Computed values

MgMnSc4S8 [R3m]
functional: r2SCAN
effective mass of electrons: 0.92 m₀

Rb2Cd2SeS2 [C2/m]
functional: r²SCAN+rVV10
effective mass of electrons: 0.27 m₀